Calculated properties

ScPOTeSe2 [P1, No. 1] was studied in PBEsol, where its bulk modulus equals 23 GPa.

MgLaScCd [F-43m, No. 216] was studied in PBEsol, where its bulk modulus equals 51 GPa.